When Pb₉Cl₂O₈F₁₆ (space group R3̄) is calculated with r²SCAN and r²SCAN+rVV10, the highest polar longitudinal frequency is 1140 cm-1.
When W₂CuYO₈ (space group P1̄) is calculated with DFT (r2SCAN), the highest polar longitudinal frequency is 917 cm-1.
When FeAgSi₂O₆ (space group C2/c) is calculated with r²SCAN+U and HSE06, the highest polar longitudinal frequency is 1121 cm-1.
We ran DFT (r2SCAN) on BaPtAs₂O₈ (space group C2/m) and found that its highest polar longitudinal frequency is 903 cm-1.
When Ba2PN3 (space group P-1) is calculated with DFT (r2SCAN), the highest polar longitudinal frequency is 996 cm-1.
When InCu₂LaO₄ (space group P3̄m1) is calculated with DFT (r2SCAN), the highest polar longitudinal frequency is 703 cm-1.
We ran r²SCAN+U and HSE06 on FeCoF₆ (space group P1̄) and found that its highest polar longitudinal frequency is 678 cm-1.
When RhAuSe₂ (space group R3̄m) is calculated with DFT (r2SCAN), the highest polar longitudinal frequency is 286 cm-1.